According to SCAN+rVV10, TaIr2B4 (space group #71) has a DOS near E_F (about ±0.2 eV) of 0.177 states/eV per atom.
According to LDA, CaPd5 (space group #191) (with the lattice vectors of SrPd5) has a DOS near E_F (about ±0.2 eV) of 0.863 states/eV per atom.
At the LDA level, ScGe (space group #63) (+1.6% biaxial strain parallel to (001), zero out-of-plane strain) shows a DOS near E_F (about ±0.2 eV) of 0.501 states/eV per atom, an average Fermi velocity of 4.450 10⁵ m/s, an elastic strain energy of 6.702 meV per atom and a half-trace of the in-plane stress tensor (compression negative) of 3.755 GPa.
According to PBEsol, rock-salt TiN (space group Fm-3m) has a DOS near E_F (about ±0.2 eV) of 0.404 states/eV per atom and an average Fermi velocity of 7.266 10⁵ m/s.
According to PBEsol, ScCo2B2 (space group Fddd) (remark: doubtful: it relaxed to a cell whose proportions differ from the given one's by over 8%) has a DOS near E_F (about ±0.2 eV) of 0.569 states/eV per atom.
According to r2SCAN, Y2AlC (space group #166) has a DOS near E_F (about ±0.2 eV) of 0.624 states/eV per atom and an average Fermi velocity of 3.360 10⁵ m/s.
According to PBEsol+SOC, MnGe4 (space group #229) has a DOS near E_F (about ±0.2 eV) of 0.595 states/eV per atom, a max. atomic spin moment m_s of 2.397 Bohr magnetons and a largest single-atom μ_orb (magnitude) of 0.024 Bohr magnetons.
According to PBEsol, BaPt2Zn2 (space group #139) has a DOS near E_F (about ±0.2 eV) of 0.378 states/eV per atom, a Hill-averaged shear modulus G_H of 26.40 GPa, a Hill-averaged Young's modulus of 72.41 GPa, an elastic stiffness coefficient c11 of 126.5 GPa, an elastic stiffness coefficient c12 of 58.58 GPa and an elastic stiffness coefficient c13 of 88.79 GPa.
At the PBEsol level, AgGaTe2 (space group #166) shows a DOS near E_F (about ±0.2 eV) of 0.537 states/eV per atom, an average Fermi velocity of 7.136 10⁵ m/s, a polarization-averaged intraband plasma energy of 5.910 eV, a bare in-plane plasma frequency ω_p,ab of 6.032 eV, a Drude plasma energy ħω_p along the c axis of 5.657 eV and a ρ_0λ averaged over transport directions of 11.26 10⁻¹⁶ Ω m².
According to WC, TiMoGe (space group #59) has a DOS near E_F (about ±0.2 eV) of 0.625 states/eV per atom.
According to HSE06, Au2Ag2SnSb (space group #160) has a DOS near E_F (about ±0.2 eV) of 0.333 states/eV per atom.
At the PBEsol level, La2Pd2SnAs (space group P-6m2) (on the lattice of La2Pd2GeAs) shows a DOS near E_F (about ±0.2 eV) of 0.483 states/eV per atom, a polarization-averaged intraband plasma energy of 3.049 eV, a bare in-plane plasma frequency ω_p,ab of 3.489 eV, a Drude plasma energy ħω_p along the c axis of 1.885 eV, a ρ_0λ averaged over transport directions of 23.95 10⁻¹⁶ Ω m² and a product of resistivity and electron mean free path in the ab plane of 22.07 10⁻¹⁶ Ω m².